{"compound": "amorphous SiO2 slab bearing 4.1 OH per square nanometer of surface", "system": "band of the Si-O stretch of OH bonded to Si (the lower in wavenumber of 2 such; one mode per cell) at the reacting site before the step O-H* + O-Hf(NEtMe)3* → (O)2Hf(NEtMe)2* + HNEtMe (earlier: Hf(NEtMe)4 binds at O-H and loses NEtMe as HNEtMe), supercell cross-section 1.5 nm²", "method": "r2SCAN+rVV10", "remark": "one small patch, and a learned potential made the glass", "average bond length for the stretching mode [Å]": 1.630, "longitudinal interatomic force constant (Cartesian IFC) of the bond [eV/Å²]": 26.0}